Computed values

compound & space group & system & functional & substitutional energy [eV] \\
\hline
CuAl7 & Cm & Ge substituting for Al (next to 8 Al and 4 Cu), 1 in 42 & DFT (PBEsol) & 0.32 \\